DFT results

the Ag-Zn-Al compound Ag$_{3}$ZnAl$_{2}$ [No. 59] was studied in r2SCAN, where its E$_{f}$ equals -0.04 eV atom⁻¹.

Sr$_{4}$BiAsN [No. 63] was studied in r²SCAN+rVV10, where its abs(C$_{Q}$) for As equals 15.9 MHz, its frequency of the uppermost As NQR line equals 8.03 MHz, its principal EFG component V$_{zz}$ at the N site equals 0.40 ×10²¹ V/m², its (V$_{xx}$ − V$_{yy}$)/V$_{zz}$ at the N site equals 0.05, its abs(C$_{Q}$) for N equals 0.198 MHz and its frequency of the uppermost N NQR line equals 0.151 MHz.

cesium lithium yttrium fluoride (Cs$_{2}$LiYF$_{6}$) [No. 225] was studied in r²SCAN shifted to the HSE06 gap, where its n$_{∞}$ equals 1.53, its electronic dielectric constant equals 2.34, its n(589 nm) equals 1.54, its Abbe number V$_{d}$ equals 87, its photon energy at which the direct absorption coefficient reaches 1 μm⁻¹ equals 9.66 eV and its calculated onset–gap separation (E$_{onset}$ − E$_{gap}$) equals 0.01 eV.

Within r2SCAN, RbH$_{3}$As$_{4}$O$_{12}$ [No. 1] is found to have an effective mass of holes at 4° to the a-axis of 7.6 mₑ and a hole effective mass at 16° from the b axis of 42 mₑ.

CaPtCu [Imma] was studied in r2SCAN, where its ħω_p equals 4.04 eV, its RMS Fermi velocity equals 6.43 ×10⁵ m/s, its ρ·λ equals 20.1 ×10⁻¹⁶ Ω m², its minimum plasma frequency equals 3.78 eV, its maximum plasma frequency equals 4.25 eV and its product of resistivity and electron mean free path along the most favourable axis equals 18.9 ×10⁻¹⁶ Ω m².

Within r²SCAN+rVV10, C$_{9}$H$_{13}$N$_{3}$O$_{4}$ [No. 2] is found to have a n(N 2p) per atom summed over filled states of 3.8 and a VBM-referenced center of mass of the occupied N 2p partial DOS of -5.19 eV.

C$_{28}$H$_{29}$ClCuN$_{3}$O$_{4}$ [No. 1] was studied in r²SCAN+rVV10, where its n(N 2p) per atom summed over filled states equals 3.5, its VBM-referenced center of mass of the occupied N 2p partial DOS equals -5.59 eV, its n(H 1s) per atom summed over filled states equals 0.7, its VBM-referenced center of mass of the occupied H 1s partial DOS equals -6.36 eV, its n(Cu 3d) per atom summed over filled states equals 9.7 and its VBM-referenced center of mass of the occupied Cu 3d partial DOS equals -1.05 eV.

Within r2SCAN, the Ce-Y-Ga compound CeYGa$_{3}$ [No. 63] is found to have a volume of 23.3 A^3/atom.

Pd2TeO6 [P42/mnm] was studied in r2SCAN, where its σ$_{abs}$/V for a small spherical nanoparticle in water at λ = 400–700 nm equals 24 μm²/μm³ and its σ$_{abs}$/V for a small spherical nanoparticle in water at λ = 700–1350 nm equals 10 μm²/μm³.

the Hf-Rh-Ir compound Hf$_{4}$RhIr$_{3}$ [No. 139] was studied in r2SCAN, where its real part of the relative permittivity at 633 nm equals -3.2 and its imaginary part of the relative permittivity at 633 nm equals 12.

Dy2Tl [Pmmn] was studied in r2SCAN, where its C11 equals 98.7 GPa, its C12 equals 26.2 GPa, its C13 equals 61.8 GPa, its C22 equals 105 GPa, its C23 equals 27.9 GPa and its C33 equals 102 GPa.

Y5Rh19P12 [P-62m] was studied in r2SCAN, where its volume equals 14.9 A^3/atom.

C$_{5}$H$_{9}$N$_{3}$S [No. 2] was studied in r²SCAN+rVV10, where its electron effective mass equals 2.40 mₑ.

Within r2SCAN, K-phase YSiO2N [C2/c] is found to have a density-of-states mass of conduction electrons of 0.54 mₑ, a N$_{c}$ at 300 K of 1e+19 cm⁻³, a spacing of the two lowest CBs of 0.19 eV, an effective mass of a hole (m*$_{h}$) of 7.2 mₑ, a valence-band density-of-states effective mass of 6.7 mₑ and an effective density of states in the valence band at 300 K of 4.4e+20 cm⁻³.

Within r2SCAN, the Ba-Ir-Ga compound Ba$_{2}$IrGa$_{3}$ [No. 194] is found to have a bulk modulus of 48 GPa.

lanthanum zinc germanide (LaZn$_{3}$Ge$_{2}$) [No. 12] was studied in r2SCAN, where its orbital-resolved DOS at E$_{F}$ for La 5d (eV⁻¹ per La atom) equals 0.68, its orbital-resolved DOS at E$_{F}$ for La 4f (eV⁻¹ per La atom) equals 0.14, its orbital-resolved DOS at E$_{F}$ for Zn 3d (eV⁻¹ per Zn atom) equals 0.010, its orbital-resolved DOS at E$_{F}$ for Ge 4s (eV⁻¹ per Ge atom) equals 0.053 and its orbital-resolved DOS at E$_{F}$ for Ge 4p (eV⁻¹ per Ge atom) equals 0.23.

Within r²SCAN+rVV10, thallium magnesium mercury chloride (Tl$_{2}$MgHgCl$_{6}$) [No. 14] is found to have a calculated band gap E$_{g}$ of 2.31 eV.

Within r2SCAN, bismuth rhenium oxide (Bi$_{3}$ReO$_{8}$) [No. 199] is found to have an electron effective mass of 30.00 mₑ.

Within r2SCAN, the La-Rh-Pt-Al compound La$_{2}$RhPt$_{3}$Al$_{4}$ [No. 115] is found to have a mean net atomic charge of La from Bader analysis of 1.61 e, a mean net atomic charge of Rh from Bader analysis of -1.60 e, a mean net atomic charge of Pt from Bader analysis of -2.91 e and a mean net atomic charge of Al from Bader analysis of 1.78 e.

Within r2SCAN, La5ZnSn2 [I4/mcm] is found to have an E$_{f}$ of -0.56 eV atom⁻¹.

Within r2SCAN, the Ti-Nb-Co compound Ti$_{5}$NbCo$_{4}$ [No. 123] is found to have a volume of 14.2 A^3/atom.

Within r²SCAN+rVV10, Sr$_{6}$Sb$_{2}$PSe [No. 14] is found to have a magnetic moment of 0.10 μB per atom.

Within r²SCAN+rVV10, AgSnTe2 [R-3m] is found to have a principal EFG component V$_{zz}$ at the Ag site of 0.56 ×10²¹ V/m², a (V$_{xx}$ − V$_{yy}$)/V$_{zz}$ at the Ag site of 0.00, a principal EFG component V$_{zz}$ at the Sn site of 0.14 ×10²¹ V/m², a (V$_{xx}$ − V$_{yy}$)/V$_{zz}$ at the Sn site of 0.00, a principal EFG component V$_{zz}$ at the Te site of 0.78 ×10²¹ V/m² and a (V$_{xx}$ − V$_{yy}$)/V$_{zz}$ at the Te site of 0.00.

Within r2SCAN, the Ba-Cu-Sn compound Ba$_{3}$Cu$_{2}$Sn$_{4}$ [No. 12] is found to have an average interband ε₂ between 800 and 2500 nm of 17.